DFT results

Task: estimate the r²SCAN on r²SCAN+rVV10 geometries result for a free-standing rutile (P42/mnm) TiO2(110) slab with 6 cation layers (2×1 lateral cell (38 Å²), no adsorbates, 1 substitutional Sr at Ti sites and 1 V_O, dopants in the subsurface cation layer) (remark: not checked against measurements).
Answer: solution energy (taking up rock-salt SrO and giving off rutile TiO2) 0.675 eV per Sr and change in vacuum-level offset upon doping (face nearer the dopants minus far face) 0.35 eV